Simulation summary

Crystal & Space group & System & Method & Isotropic ¹⁷O hyperfine coupling a [MHz] & Axial ¹⁷O hyperfine coupling b (A∥ = a + 2b) [MHz] & Quadrupole coupling eQVzz/h of ¹⁷O [MHz] & Net spin on the atom (in its Voronoi cell) [electrons] \\
\hline
monoclinic HfO2 & P21/c & vacancy of O, charge -1, spin 1/2, on the O site with 4 Hf at a mean 2.20 Å, about C1 symmetry, nucleus: O with 3 Hf at 2.04 to 2.12 Å, 5.14 Å from the atom with the most spin & DD-PBE0 on HSE06 geometries & -7.09 & -0.64 & -0.88 & 0.005 \\